1. Ni6Ga2H (space group Fm-3m, cubic): DFT (r2SCAN) average volume per atom 10.0 A^3/atom
2. Ti3O4 (space group Fmm2, orthorhombic): r2SCAN+U hydrostatic pressure coefficient of the energy gap -24.2 meV/GPa, calculated band-gap deformation potential dE_g/d ln V 4.64 eV, calculated slope of the minimum direct gap vs. ln(V/V0) 5.30 eV, d ln μ/d ln V of the magnetic moment μ 0.91, modulus of hydrostatic compression 191 GPa